First-principles data

crystal & space group & functional & result & observed \\
\hline
Ta$_{3}$N$_{5}$ & Cmcm & r²SCAN & density 9.95 g/cm³; energy above competing phases -114 meV/atom; cohesive energy 7.25 eV/atom & density = 9.85 g/cm³ \\
Co4Sc3Cr2V3O16 & P21 & r²SCAN & density 4.81 g/cm³; energy above competing phases 39 meV/atom; cohesive energy 5.99 eV/atom & - \\
HfOsN$_{4}$ & Cmcm & r2SCAN+rVV10 & density 8.33 g/cm³; energy above competing phases 505 meV/atom; cohesive energy 6.00 eV/atom & - \\
SrAcMgAsO6 & P4/nmm & r²SCAN & density 7.14 g/cm³; energy above competing phases -3 meV/atom; cohesive energy 5.49 eV/atom & - \\
ThNi3 & Cmcm & r2SCAN+rVV10 & density 10.90 g/cm³; energy above competing phases 138 meV/atom; cohesive energy 5.51 eV/atom; states at Fermi level 0.55 per eV per atom & - \\
TiMo$_{3}$N$_{4}$ & P6$_{3}$mc & r²SCAN & density 8.18 g/cm³; energy above competing phases 85 meV/atom; cohesive energy 5.89 eV/atom; states at Fermi level 0.60 per eV per atom & - \\
ScTa2AlB4 & P63/mmc & r²SCAN & density 8.66 g/cm³; energy above competing phases 52 meV/atom; cohesive energy 6.83 eV/atom; states at Fermi level 0.13 per eV per atom & - \\
huebnerite manganese(II) tungstate & - & r2SCAN+U & density 7.22 g/cm³; energy above competing phases -96 meV/atom & density = 7.23 g/cm³ (huebnerite, 298 K) \\
MnN & I4/mmm & r²SCAN & density 5.63 g/cm³; energy above competing phases 101 meV/atom; cohesive energy 4.50 eV/atom; states at Fermi level 0.29 per eV per atom & - \\
CsCuSe$_{2}$ & Cmcm & r2SCAN+rVV10 & density 4.07 g/cm³; cohesive energy 3.24 eV/atom & - \\
GeSi$_{7}$ & P2$_{1}$ & r2SCAN+rVV10 & density 2.72 g/cm³; energy above competing phases 35 meV/atom; cohesive energy 4.69 eV/atom & - \\
Y$_{3}$OsC & Cmcm & PBEsol & density 7.67 g/cm³; energy above competing phases 151 meV/atom; states at Fermi level 0.81 per eV per atom & - \\
RbAgMgSnO$_{4}$ & P2$_{1}$/c & r²SCAN & density 5.97 g/cm³; energy above competing phases 37 meV/atom; cohesive energy 4.25 eV/atom & - \\
BaMgO$_{2}$ & P3$_{1}$21 & r²SCAN & density 4.74 g/cm³; energy above competing phases 55 meV/atom; cohesive energy 5.17 eV/atom & - \\
NaZr$_{6}$C$_{2}$ & P$\bar{3}$m1 & r²SCAN & density 5.35 g/cm³; energy above competing phases 78 meV/atom; cohesive energy 6.02 eV/atom; states at Fermi level 0.51 per eV per atom & - \\
Sr$_{16}$AcBi$_{7}$Sc$_{7}$PaO$_{48}$ & P$\bar{1}$ & HSE06 & density 6.48 g/cm³; energy above competing phases 20 meV/atom & - \\
Y$_{11}$PdW$_{12}$O$_{48}$ & Pm & r2SCAN+U & density 7.19 g/cm³; energy above competing phases 109 meV/atom & - \\
Sr$_{4}$CdSn$_{11}$O$_{16}$ & P1 & r²SCAN & density 5.77 g/cm³; energy above competing phases 101 meV/atom; cohesive energy 4.60 eV/atom & - \\
ZrSb$_{3}$ & P2$_{1}$/m & r2SCAN+D3 & density 7.42 g/cm³; energy above competing phases 44 meV/atom; states at Fermi level 0.27 per eV per atom & - \\
KCu$_{2}$O$_{2}$ & I4$_{1}$/amd & r²SCAN & density 4.00 g/cm³; energy above competing phases 86 meV/atom; cohesive energy 3.74 eV/atom; states at Fermi level 0.51 per eV per atom & - \\
Ba$_{7}$LaIn$_{4}$Ta$_{4}$O$_{24}$ & P$\bar{4}$2m & r²SCAN & density 7.77 g/cm³; energy above competing phases 67 meV/atom; cohesive energy 6.14 eV/atom; states at Fermi level 0.21 per eV per atom & - \\
Mn$_{2}$GaO$_{6}$ & Pnnm & r²SCAN & density 5.37 g/cm³; energy above competing phases 101 meV/atom; cohesive energy 4.75 eV/atom; states at Fermi level 0.53 per eV per atom & - \\
VFe6Si6 & Immm & r²SCAN & density 5.83 g/cm³; energy above competing phases 71 meV/atom; cohesive energy 4.91 eV/atom; states at Fermi level 0.54 per eV per atom & - \\
Ba$_{2}$Pt$_{2}$Al & Fdd2 & r²SCAN & density 8.64 g/cm³; energy above competing phases 57 meV/atom; cohesive energy 4.66 eV/atom; states at Fermi level 0.50 per eV per atom & - \\